Sc₅Ge₁.₅Si₁.₅ (space group No. 193), random mixed crystal; DFT-r2SCAN; E_form -0.86 eV/atom
Cd(CH4N2S)2(SCN)2·2H2O (space group P-1), self-trapped electron; r²SCAN+rVV10; energy gain of the trapped state over the delocalized state 0.56 eV; level position below the CBM 1.51 eV; lattice distortion energy 0.95 eV
CoₓMg₁₋ₓCrO₄ (x = 0.5) (space group No. 63), random mixed crystal; DFT-HSE06; computed bandgap energy 2.80 eV
rhombohedral Ba₂CaC₆O₆N₆ (space group No. 148), lanthanum at the calcium position, μ_i fixed by the host's decomposition phases; r²SCAN with HSE06 band edges (remark: further charges may be stable); defect formation energy at the valence band maximum (q = +1) -2.56 eV; defect formation energy at the valence band maximum (q = 0) 2.42 eV; defect formation energy at the valence band maximum (q = -1) 7.33 eV; defect formation energy at the valence band maximum (q = -2) 12.97 eV; defect formation energy at the valence band maximum (q = -3) 18.70 eV
orthorhombic KBi₂CuS₄ (space group No. 36), magnesium at the copper position, at the defect's most favorable μ limit; r²SCAN with HSE06 band edges; defect formation energy at the valence band maximum (q = +1) -0.33 eV; defect formation energy at the valence band maximum (q = 0) 1.17 eV; defect formation energy at the valence band maximum (q = -1) 3.23 eV
monoclinic Sr₂MgTeO₆ (space group No. 12), lithium at the strontium position, at the defect's most favorable μ limit; r²SCAN with HSE06 band edges; defect formation energy at the valence band maximum (q = +2) 1.99 eV; defect formation energy at the valence band maximum (q = 0) 2.23 eV; defect formation energy at the valence band maximum (q = -1) 3.30 eV
w-aluminium nitride, zirconium at the aluminum position complexed with zirconium at the aluminum position; DFT-HSE06 (remark: another spin is within 0.1 eV); M_tot (q = 0) 2 μB
trigonal Ca₂Bi₂Se₅ (space group No. 164), calcium-site vacancy, at the defect's most favorable μ limit; r²SCAN+rVV10 with HSE06 band edges; defect formation energy at the valence band maximum (q = 0) 1.30 eV; defect formation energy at the valence band maximum (q = -1) 1.31 eV; defect formation energy at the valence band maximum (q = -2) 1.36 eV
tetragonal MgHg₂CdTe₄ (space group No. 121), hydrogen interstitial defect, at the defect's most favorable μ limit; r²SCAN+rVV10 with HSE06 band edges (remark: further charges may be stable); defect formation energy at mid-gap 1.51 eV
tetragonal CsSH (cesium hydrogen sulfide) (space group No. 87), (110) surface plane, terminated by half a layer of Cs₂S₂ over H, from the bulk band edges; DFT-HSE06; E_vac − E_VBM 5.18 eV
2H-copper indium oxide (space group No. 194), hole self-trapping; DFT-r2SCAN (remark: no self-trapped carrier was found); energy gain of the trapped state over the delocalized state 0.00 eV
tetragonal MgZn₃Se₄ (space group No. 121), nickel at the magnesium position; r²SCAN with HSE06 band edges; emission bandwidth at 300 K for hole capture by a center of charge -1 0.25 eV
orthorhombic CoGeTe (space group No. 61); r²SCAN with HSE06 band edges; p-type Fermi-level pinning energy relative to the valence band maximum -0.01 eV; n-type Fermi-level limit below the conduction band edge -0.24 eV
monoclinic hafnium dioxide, calcium at the hafnium position complexed with tantalum at the hafnium position; DFT-HSE06; (−1/−2) double acceptor level above the valence band 5.02 eV; (−1/−2) double acceptor level below the conduction band 0.67 eV; (−2/−3) triple acceptor level above the valence band 5.64 eV; (−2/−3) triple acceptor level below the conduction band 0.05 eV
monoclinic AgBi₂Se₃Cl (space group No. 11), oxygen at the chlorine position; r²SCAN+rVV10 with HSE06 band edges; (0/−1) acceptor level above the valence band 0.00 eV; (0/−1) acceptor level below the conduction band 1.10 eV
B33 TiNi (space group Cmcm), (001) surface, ending in TiNi over TiNi; DFT-r2SCAN; surface energy per unit area 2.40 J m-2
orthorhombic CaLa₂O₄ (space group No. 62), (100) surface plane, terminated by half a layer of Ca over O; DFT-r2SCAN; filled surface-state position with respect to the VB maximum 0.12 eV; energy of the lowest unoccupied surface state below the CBM 0.40 eV; directionally averaged tensile surface stress 0.4 N/m
ScₓTa₁₋ₓCoGe (x = 0.75) (space group No. 62), random mixed crystal; DFT-r2SCAN; mixing energy 14.0 meV atom⁻¹; regular-solution interaction parameter 0.225 eV per shared site; calculated density 7.77 g/cc; deviation from Vegard's law, (V − V_Vegard)/V_Vegard 0.0 %
hexagonal TiAs (titanium monoarsenide) (space group No. 194), (As_Ti + Ti_As) defect complex, charge: 0; DFT-r2SCAN; defect formation energy E_form of a closely spaced antisite pair 6.12 eV
cubic WN₂ (tungsten dinitride) (space group No. 227), sulfur at the nitrogen position, μ_i fixed by the host's decomposition phases; r²SCAN with HSE06 band edges (remark: further charges may be stable); defect formation energy at mid-gap 0.16 eV
cubic Cd₃ZnTe₄ (space group No. 215), (110) surface plane, terminated by CdZnTe₂ over Te, from the bulk band edges; DFT-HSE06; E_vac − E_VBM 5.76 eV
perovskite SrHfS3 (space group Pnma), Co on Hf's site; r²SCAN with HSE06 band edges; (+3/+2) triple donor level above the valence band 0.45 eV; (+3/+2) triple donor level below the conduction band 1.87 eV; (+2/−2) transition level above the valence band 0.96 eV; (+2/−2) transition level below the conduction band 1.36 eV; (−2/−3) triple acceptor level above the valence band 2.20 eV; (−2/−3) triple acceptor level below the conduction band 0.12 eV
orthorhombic WCo₃ (space group No. 59), (001) surface plane, terminated by 2 Co over Co; DFT-r2SCAN; surface energy per unit area 2.63 J m-2
orthorhombic NaTl₂TaS₄ (space group No. 31); r²SCAN+rVV10; E_form -0.92 eV/atom
orthorhombic Ag₂CdSiS₄ (space group No. 31), hydrogen interstitial defect, at the defect's most favorable μ limit; r²SCAN with HSE06 band edges; defect formation energy at mid-gap 1.48 eV
full-Heusler Co₂ZrSn, (110) surface plane, terminated by Co₂ZrSn over Co₂ZrSn; DFT-r2SCAN; work function φ 4.12 eV
orthorhombic MnCuAs (copper manganese arsenide) (space group No. 62), (100) surface plane, terminated by Mn over Cu; DFT-r2SCAN; directionally averaged tensile surface stress -1.0 N/m
CuZrF6 (space group P-1), (111) surface, ending in F over 2 F, from the bulk band edges; DFT-HSE06; E_vac − E_VBM 9.31 eV
tetragonal MgZnSe₂ (space group No. 122), neutral selenium-site vacancy, Se-rich growth conditions; r²SCAN+rVV10; unrelaxed E_form 4.73 eV; ΔM_tot 0.0 μB
orthorhombic Sc₃Ni₂Si₃ (space group No. 63), (Ni_Si + Si_Ni) defect complex, charge: 0; DFT-r2SCAN; defect formation energy E_form of a closely spaced antisite pair 1.62 eV
SrCu(OH)4·H2O (space group P2/c), (10-1) surface, ending in H over half a plane of O and Cu and, on the other side, ending in H over half a plane of O, H, H, SrO, H and 2 O; DFT-r2SCAN; mean surface energy γ 0.42 J m-2; energy of the lowest unoccupied surface state below the CBM 1.00 eV; mean tensile surface stress τ (in-plane average) 0.1 N/m
orthorhombic Eu₂SiN₃ (space group No. 64), (001) surface plane, terminated by N over Eu; DFT-r2SCAN; surface energy per unit area 1.46 J m-2